Computed values

hexagonal UZnGa (P63/mmc, #194) by SevenNet-0 (machine-learned potential) (remark: without LO-TO splitting) => highest optical phonon frequency at Γ 174 1/cm
monoclinic Pb5ZnSe6 (C2/m, #12) by PET-OMat-S (machine-learned potential) (remark: without LO-TO splitting) => highest optical phonon frequency at Γ 151 1/cm
hexagonal SrCd3Al2 (P6/mmm, #191) by SevenNet-0 (machine-learned potential) (remark: without LO-TO splitting) => highest optical phonon frequency at Γ 251 1/cm
tetragonal BaAuZn2Ga (I4mm, #107) by MACE-MPA-0 (machine-learned potential) (remark: without LO-TO splitting) => highest optical phonon frequency at Γ 142 1/cm
orthorhombic In2AlAs3 (Cmcm, #63) by MACE-MPA-0 (machine-learned potential) (remark: without LO-TO splitting) => highest optical phonon frequency at Γ 237 1/cm
cubic La2Si2O7 (lanthanum disilicate) (Fd-3m, #227) by MACE-MPA-0 (machine-learned potential) (remark: without LO-TO splitting) => highest optical phonon frequency at Γ 679 1/cm
tetragonal Sc5PdAl4 (P4/mmm, #123) by r2SCAN meta-GGA (remark: without LO-TO splitting) => highest optical phonon frequency at Γ 293 1/cm
cubic CrAg3Se4 (P-43m, #215) by MACE-MPA-0 (machine-learned potential) (remark: without LO-TO splitting) => highest optical phonon frequency at Γ 275 1/cm
tetragonal RuPtAl2 (P4/mmm, #123) by DFT (PBEsol) (remark: without LO-TO splitting) => highest optical phonon frequency at Γ 340 1/cm
rhombohedral Ba2AuO2Br (R-3m, #166) by SevenNet-0 (machine-learned potential) (remark: without LO-TO splitting) => highest optical phonon frequency at Γ 550 1/cm
HfTiCu (P4/nmm) by PET-MAD-S 1.6 (machine-learned potential) (remark: without LO-TO splitting) => highest optical phonon frequency at Γ 275 1/cm
Pd2Cu3Au3 (P2/m) by EAM (force field) (remark: without LO-TO splitting) => highest optical phonon frequency at Γ 208 1/cm
tetragonal Hf3ZrO8 (I-42m, #121), -1% biaxial strain in the (001) plane by DFT (PBEsol) (remark: without LO-TO splitting) => highest optical phonon frequency at Γ 716 1/cm
tetragonal CuGeBi2 (I-42d, #122) by MACE-MPA-0 (machine-learned potential) (remark: without LO-TO splitting) => highest optical phonon frequency at Γ 164 1/cm
RuP4 (C2221) by DFT (PBEsol) (remark: without LO-TO splitting) => highest optical phonon frequency at Γ 523 1/cm
SrCo2SiGe (I4mm) by HSE06 hybrid DFT (remark: doubtful: a missing or small moment may come from starting with too little spin, or none; without LO-TO splitting) => highest optical phonon frequency at Γ 400 1/cm
tetragonal Sr2Sn2SeS3 (I4/mmm, #139) by PET-MAD-S 1.6 (machine-learned potential) (remark: without LO-TO splitting) => highest optical phonon frequency at Γ 247 1/cm
Pd3Ag2Cu2 (C2/m) by EAM (force field) (remark: without LO-TO splitting) => highest optical phonon frequency at Γ 196 1/cm
trigonal Ti5NbAl2C4 (P3m1, #156) by PET-OMAD-S (machine-learned potential) (remark: without LO-TO splitting) => highest optical phonon frequency at Γ 667 1/cm
Mg2ScTaO6 (R3) by DFT (PBEsol) (remark: without LO-TO splitting) => highest optical phonon frequency at Γ 778 1/cm
α-tantalum hemicarbide (P-3m1, #164) by rev-vdW-DF2 (remark: without LO-TO splitting) => highest optical phonon frequency at Γ 653 1/cm
hexagonal CsPbGeO3F (P-6m2, #187) by DFT (PBEsol) (remark: without LO-TO splitting) => highest optical phonon frequency at Γ 846 1/cm
cubic ZnFe3S4 (P-43m, #215) by DFT (PBEsol) (remark: not the ground state; doubtful; without LO-TO splitting) => highest optical phonon frequency at Γ 372 1/cm
CoPt2Cu (P4/mmm) by PET-OMat-S (machine-learned potential) (remark: without LO-TO splitting) => highest optical phonon frequency at Γ 232 1/cm